Crystal, System, Method, Minimum Al-Ir distance from the solute [Å], net Bader charge of the Al solute [e], Voronoi volume of the Al solute [Å3]
Ir (fcc) sigma-7 (321)[-111] symmetric tilt grain boundary with Al solute, "lowest-energy site, one solute atom per 0.83 nm²", DFT (r2SCAN), 2.50, 2.22, 15.7